First-principles data

Ag₂TeBr₆ [R3̄] was studied in r2SCANh, where its calculated band gap equals 3.01 eV.
Within r2SCAN+rVV10, BaSrPb₄As₄ [P2/m] is found to have a density of 7.297 g/cm³, a mean distance to the nearest neighbour of 2.930 Å, a lattice constant a of 7.500 Å, a lattice constant b of 4.339 Å, a lattice constant c of 9.784 Å and a β of the conventional cell of 104.7 °.